La3ScO (Pm-3m) / PBEsol / V/N: 25.5 Å³/atom
Al1 P1 Si1 (P3m1) / LDA / V/N: 20.0 Å³/atom
GeSi2 (Imma), -3% biaxial strain in the (001) plane / r2SCAN / V/N: 20.1 Å³/atom
Mn2 Pt1 Sn1 (F-43m) / PET-OMat-S (machine-learned potential) (remark: not the ground state) / V/N: 16.0 Å³/atom